Calculated properties

We ran r2SCAN on V₃ZrB₄ in Pmm2 and found that its resistivity ρ at 300 K is 24 μΩ·cm.
When AgCsAsCl₆ in C2 (uniaxially strained by +1% along [001]) is calculated with PBEsol, the frequency of the lowest Γ-point optical mode (negative values denote imaginary frequencies) is 26.40 cm⁻¹.